DFT results

a-LaAlO₃, one Kr atom, at one cell's lowest site, centred 2.32 Å from the nearest atom of the undisturbed glass, closest contact Kr to O 2.80 Å, at rest by r2SCAN+rVV10 (remark: a learned potential made the glass; the energy may include a settling of the glass) => q_Bader(Kr) -0.01 e, maximum atomic displacement of the glass 0.51 Å, glass deformation energy E_def 0.40 eV